Computed values

HSE06 gives Zn3BeS4 in I-42m a calculated smallest valence-to-conduction band separation at the same k-point of 4.00 eV and a calculated electronic band gap E_g with SOC included of 3.98 eV.